First-principles data

r²SCAN, from the Fermi surface gives rhombohedral Ge3Se4 (R-3m) a mean plasma energy ħω_p from r²SCAN of 3.42 eV.
r²SCAN, from the Fermi surface predicts that rhombohedral Ge3Sb4 (R-3m) has a mean plasma energy ħω_p from r²SCAN of 5.95 eV.
r²SCAN, from the Fermi surface gives rhombohedral In3Te4 (R-3m) a mean plasma energy ħω_p from r²SCAN of 3.22 eV.
r²SCAN, from the Fermi surface gives hexagonal TiIn2 (P6/mmm) a mean plasma energy ħω_p from r²SCAN of 4.13 eV.
r²SCAN, from the Fermi surface predicts that mitrofanovite Pt3Te4 has a mean plasma energy ħω_p from r²SCAN of 4.75 eV.